WC gives MnFe<sub>2</sub>PdNi<sub>8</sub> (P4mm) (remark: doubtful: it includes the strain energy of another functional's geometry) an E<sub>f</sub> of -0.1 eV atom⁻¹.
PBE gives a two-dimensional structure of WTiTe<sub>4</sub> (remark: doubtful: it includes the strain energy of another functional's geometry) an E<sub>f</sub> of -0.3 eV atom⁻¹.
revTPSS gives theta-TaN an E<sub>f</sub> of -1.2 eV atom⁻¹. In experiments on TaN (phase not stated), the formation enthalpy is -58.2 kcal/mol (298 K).
LDA predicts that NbCr<sub>2</sub>Ta<sub>3</sub>C<sub>6</sub> (P3) (remark: doubtful: it includes the strain energy of another functional's geometry) has an E<sub>f</sub> of 0.0 eV atom⁻¹.
PBEsol predicts that RuIrCuAg (P4mm) has an E<sub>f</sub> of 0.2 eV atom⁻¹.
PET-OMAD-S (machine-learned potential) gives TaSiC<sub>2</sub> (P3m1) (ordering with P3m1 symmetry, 38% of pairs unlike) an E<sub>f</sub> of 0.0 eV atom⁻¹.
PBE predicts that RhCoAl<sub>2</sub> (P4/mmm) has an E<sub>f</sub> of -0.8 eV atom⁻¹.
PBE gives WMoN2 (Pnnm) an E<sub>f</sub> of -0.3 eV atom⁻¹.
PET-OMat-S (machine-learned potential) gives ScB<sub>2</sub>N<sub>3</sub> (C2/m) an E<sub>f</sub> of -1.0 eV atom⁻¹.
PBEsol predicts that CsCl-type CoAl has an E<sub>f</sub> of -0.6 eV atom⁻¹. When it is measured, the formation enthalpy is -26.4 kcal/mol, or -0.572 eV/atom (298 K).
LDA predicts that thortveitite-type Mg<sub>2</sub>As<sub>2</sub>O<sub>7</sub> (C2/m) (remark: doubtful: it includes the strain energy of another functional's geometry) has an E<sub>f</sub> of -2.0 eV atom⁻¹.
LDA gives Mo<sub>4</sub>SSe<sub>6</sub>Te (Pm) (remark: doubtful: it includes the strain energy of another functional's geometry) an E<sub>f</sub> of -0.7 eV atom⁻¹.